1. CdTe, osmium-on-cadmium substitution, net magnetization 1 μB (q = +1), 2 μB (q = 0): DD-r2SCAN (remark: the spin is unsure; such values missed their lab check) structural relaxation energy of the q = +1 state from the atomic positions of the q = 0 state 0.27 eV, electron–phonon coupling strength (Huang–Rhys factor) in charge state +1, from the geometry of charge state 0 41, effective phonon energy ħΩ in charge state +1, along the +1/0 configuration coordinate 6 meV, structural relaxation energy of the q = 0 state from the atomic positions of the q = +1 state 0.25 eV, electron–phonon coupling strength (Huang–Rhys factor) in charge state 0, from the geometry of charge state +1 37, effective phonon energy ħΩ in charge state 0, along the +1/0 configuration coordinate 6 meV
2. MoI4 + CH3OH → MoH(CH3O)I4 (gas phase, oxidative addition): ωB97X-D3(BJ) Hirshfeld atomic charge on molybdenum in reactant 1 0.34 e, separation between the O and H atoms of the second reactant's reacting bond 0.96 Å, Mayer bond index for the O-H bond that reacts in the second reactant 0.98, Hirshfeld (stockholder) charge of oxygen in the second reactant -0.26 e
3. zircon-type HfSiO4, interstitial nickel, in the lowest-energy configuration along its migration path: GGA-PBEsol (remark: the supercell may bias an open shell's anisotropy; not checked against measurements) lowest principal value of the force dipole tensor at defect charge q = +2, Fermi level at the top of the valence band (positive when it dilates the crystal) 6.4 eV, intermediate principal value of the elastic dipole tensor (positive = expansive) for charge state +2, Fermi level at the VBM 6.7 eV, largest principal value of the elastic dipole tensor in charge state +2 with the Fermi level at the VBM (positive for lattice expansion) 14.9 eV
4. Si(001) 2×1 surface without co-adsorbates, reaction F* + H* → HF(g) (recombinative desorption) at facing atoms of two dimer rows (Ge-F and Ge-H), 2.36 nm² slab cell: transition-state theory on HSE06-D3(BJ)//r2SCAN+rVV10 (remark: r2SCAN+rVV10 missed its lab check on barriers; a state with two lone dangling bonds may have a lower, spin-polarized form) base-10 logarithm of the barrier-crossing rate constant in s⁻¹ at 400 °C -0.3, base-10 logarithm of the barrier-crossing rate constant in s⁻¹ at 600 °C 2.9, base-10 logarithm of the barrier-crossing rate constant in s⁻¹ at 800 °C 4.9, base-10 logarithm of the barrier-crossing rate constant in s⁻¹ at 1000 °C 6.3
5. HfO2 glass, one triplet O2 molecule, lowest-energy interstitial site of one cell, centre 1.62 Å from the nearest pristine host atom, shortest contact with the host O···Hf 2.27 Å: r2SCAN on r2SCAN+rVV10 geometries (remark: not checked against measurements; a learned potential made the glass; bonds of the glass change; the search can miss sites where the gas takes an electron or reacts) incorporation energy relative to the isolated gas species (negative if bound) 2.10 eV
6. Si-Si bond cleavage in SiH(OSiH3)2-SiH3 (a cluster model of the native oxide on silicon) by NH2O⁻ in aqueous solution, 3 additional explicit water molecules, 1 M etchant, associative mechanism: ωB97M-V/SMD//B3LYP-D4 (remark: this method missed its lab check; in ωB97M-V/SMD it lies below a neighboring minimum, so is no barrier from that side) ΔG_TS1 referenced to the separate reactants (Si–O bond making and H transfer, T = 25 °C) 24.1 kJ/mol
7. gaseous Bi(NMe2)2, name: bis(dimethylamido)bismuth: G0W0@ωB97X-D3(BJ)//ωB97X-D3(BJ) (remark: not checked against measurements) binding energy of the occupied level numbered 19 from the HOMO, degenerate sets counted once 20.2 eV, binding energy of the occupied level numbered 20 from the HOMO, degenerate sets counted once 20.4 eV, binding energy of the occupied level numbered 21 from the HOMO, degenerate sets counted once 22.6 eV, binding energy of the occupied level numbered 22 from the HOMO, degenerate sets counted once 27.0 eV
8. Ir_i in amorphous GeSe2, electron chemical potential at midgap: DD-PBE0 on r2SCAN geometries (remark: not checked against measurements; a learned potential made the glass; the guest binds to a flaw of the glass in some cells) preferred charge state 1 e
9. 4H-SiC, fluorine–vacancy defect pair (F_C–V_C), 4H polytype, charge +2, C1 symmetry, atom: the defect's F, with 2 Si as neighbours: HSE06 at r2SCAN's lattice ωE (stiffest axis, all other atoms clamped, 96-site cell, 1 k-point) 307 1/cm
10. H3PO4-assisted hydrolysis of the Si–N bond in the silicon nitride cluster model SiF3-NHSiF3 in aqueous solution, 3 additional explicit water molecules, 1 M etchant, associative mechanism: LC-ωPBE-D3(BJ)/SMD//B3LYP-D4 (remark: this method missed its lab check; in ωB97M-V/SMD it lies below a neighboring minimum, so is no barrier from that side) TS4 Gibbs energy ΔG referenced to the separate reactants at 25 °C (transfer of hydrogen) -23.3 kJ/mol
11. Cl2 adsorbed on Ge(100)-(2×1), with one OH and one H on each dimer, and every OH on the same side of the row, coverage 0.78 per nm², intact: r2SCAN+rVV10 (remark: not checked against measurements; at best metastable, as a reacted form is lower in r2SCAN+rVV10) ΔE_ads (negative means binding) -0.48 eV
12. the aqueous cleavage of the Zr-O bond of Zr(OH)F2-OZr(OH)3 (a cluster model of ZrO2) by acid hydrolysis with H3O⁺, 3 further explicit waters, etchant at 1 mol/L, hydrolysis: ωB97M-V/C-PCM//B3LYP-D4 (remark: this method missed its lab check; the change with temperature is unreliable; the metal has fewer neighbors than in many solids, so may react far more easily than its film; the metal may hold too few waters; ωB97M-V's barriers on metals are below measured ones; forms with a further bridge, which can be much lower, were left out) log₁₀(k_TST/s⁻¹) per bond (80 °C, [etchant] = 1 M) 2.5, log₁₀(k_TST/s⁻¹) per bond (160 °C, [etchant] = 1 M) 4.3
13. amorphous Ga-Zn mixed oxide with a molar Ga-to-Zn ratio of 1:1, Ga atom (bonded to 4 O; 3.40 Å from the defect) at an O vacancy (charge 0; the missing O was bonded to 1 Ga and 2 Zn; nearest metals Ga at 1.4 Å, Zn at 1.5 Å, Zn at 1.8 Å, Ga at 3.3 Å and Ga at 3.4 Å): LAK on r2SCAN geometries (remark: such values missed their lab check; a learned potential made the glass) ⁷¹Ga C_Q 13.4 MHz
14. bare Mo(110), C atom (bonded to 3 H and C; one of 12 alike) of intact adsorbed Hf(OtBu)4, coverage 0.65 per nm²: r2SCAN ΔSCF on r2SCAN+rVV10 geometries (remark: not checked against measurements) core-level C 1s binding-energy shift (relative to C bonded to 3 H and C in gaseous Hf(OtBu)4, after adding the adsorbate-free surface's work function) -0.51 eV, initial-state part of the C 1s shift (relative to C bonded to 3 H and C in gaseous Hf(OtBu)4, after adding the adsorbate-free surface's work function) 1.70 eV, final-state (screening) part of the C 1s shift (relative to C bonded to 3 H and C in gaseous Hf(OtBu)4, after adding the adsorbate-free surface's work function) -2.21 eV
15. bare Ni(111) surface, ordered monolayer of the alcohol C4H10O (R-OH → RO* + ½ H2, R = butyl), 3.85 molecules/nm², 1 per cell: rev-vdW-DF2 tail gauche bond count 0 per cell, avg. no. of bonds to substrate 3 per molecule, bond length ⟨r(O_mol–Ni_surf)⟩ 1.96 Å
16. ZnInGaO4 (R3m), rhenium-on-indium substitution, ordered structure, charge state +1, 3 unpaired electrons, free-carrier scattering neglected, defect concentration 1 × 10²⁰ cm⁻³: PBEsol (partly with r2SCAN force constants) + T-matrix and Boltzmann transport (remark: the same calculation in r2SCAN missed its lab check on dopants that give free carriers; the defect's scattering is probably a little low; leaves out scattering by the defect's spin or reorientation; the real, disordered material conducts heat much less well) in-plane (⊥ c) lattice thermal conductivity at room temperature 23.8 W m-1 K-1, c-axis lattice thermal conductivity κL at room temperature 15.9 W m-1 K-1
17. α-quartz SiO2 (P3221), carbon–vacancy defect pair (C_Si–V_O), spin magnetic moments of 0 and 1 μB in charge states +2 and +1, respectively, metastable in charge state +2: HISS (remark: one charge is never the lowest (negative U); the carrier changes its orbital on the way; one vibration describes it poorly; such barriers missed their lab check, and real ones can be far lower) Marcus barrier for electron capture in charge state +2 0.54 eV, classical hole capture barrier at charge +1 from the configuration coordinate diagram 0.31 eV, Marcus-theory energy barrier to hole capture, initial charge +1 0.10 eV
18. amorphous Ga-Zn mixed oxide with a molar Ga-to-Zn ratio of 1:5, Zn atom (bonded to 4 O; 3.88 Å from the defect) at interstitial H (charge -1; as H on metal; nearest metals Zn at 1.6 Å, Ga at 2.6 Å, Zn at 2.7 Å, Zn at 3.0 Å and Ga at 3.0 Å): LAK on r2SCAN geometries (remark: such values missed their lab check; a learned potential made the glass; usually not the lowest form at this charge; includes a lasting rearrangement of the glass) C_Q(⁶⁷Zn) 28.2 MHz
19. aqueous conversion of [Hf(C5H7NO4)(OH)2(H2O)2] (distorted pentagonal bipyramidal, singlet, ligand bound by 1 amine N and 2 carboxyl O) to [Hf(C5H8NO4)(OH)3(H2O)] (octahedral, singlet, ligand bound by 2 carboxyl O, protonated at amine N), balanced by liquid water; ligand, in any protonation state: L-glutamate: PBE0-D3(BJ)/SMD//B3LYP-D4 with no outer waters (remark: not checked against measurements) standard Gibbs free energy change at 25 °C 2.1 kJ/mol
20. a free-standing (100) film of 8 cation layers cut from tetragonal (P42/nmc) Hf0.5Zr0.5O2, indexed on a 3.6 × 3.6 × 5.2 Å cell, Hf and Zr in alternate planes, with 3 × (O replaced by NH) on each face per 37 Å² cell: PBEsol on r2SCAN+rVV10 geometries (remark: not checked against measurements; the bare film is only metastable; it may have no barrier to the lower form; only metastable) E_sub per O replaced by NH (referenced to the clean slab, NH3 consumed, H2O formed, negative if favored) 0.791 eV
21. amorphous In-Ga-Zn oxide (In:Ga:Zn = 1:3:6), O atom (neighbours Ga at 1.86 Å (which has 4 O), Ga at 1.90 Å (4 O), Zn at 2.05 Å (4 O), Zn at 2.10 Å (4 O)), defect-free, quenched sample 8, 1 eV broadening, energy scale calibrated to ZnO's measured peak: r2SCAN with half a core hole (remark: not checked against measurements; a learned potential made the glass) σ_abs at the only O K-edge peak 1.94 Mb
22. HCHO* dissociation to CH2* and O* on C54-phase TiSi2(131) with mixed Si/Ti termination (indexed with a < b < c): optB88-vdW//rev-vdW-DF2 (remark: not checked against measurements) surface reaction energy ΔE, each adsorbate in its own cell -1.55 eV
23. adsorbate-free ZnO(10-10) (wurtzite), recoil ejection of Zn from the surface, cell 1.34 nm², 0 K, Zn lying 0.34 Å below the highest atom (3 Zn-O bonds to the surface) recoiling with 10.81 eV at 50° from the outward normal, azimuth random and open, single trajectory: r2SCAN molecular dynamics (remark: may be off, as the trajectory didn't conserve energy well) restoring force F acting on the recoiling Zn atom at 14.52 fs 0.54 eV/Å, restoring force F acting on the recoiling Zn atom at 29.77 fs 2.84 eV/Å, restoring force F acting on the recoiling Zn atom at 45.56 fs 1.66 eV/Å, restoring force F acting on the recoiling Zn atom at 65.9 fs 1.61 eV/Å, restoring force F acting on the recoiling Zn atom at 94.42 fs 0.97 eV/Å, restoring force F acting on the recoiling Zn atom at 127.39 fs 0.49 eV/Å
24. abstraction reaction NH2 + Rh(Me-amd)(CO)2 → NH3 + Rh(CH3NC(CH2)NCH3)(CO)2 (gas phase), Me-amd: N,N'-dimethylacetamidinate: PW6B95-D3(BJ)//ωB97X-D3(BJ) (remark: the same calculation in ωB97M-V missed its lab check on activation energies) activation enthalpy at 298 K relative to the separated reactants on the doublet surface 19.6 kJ/mol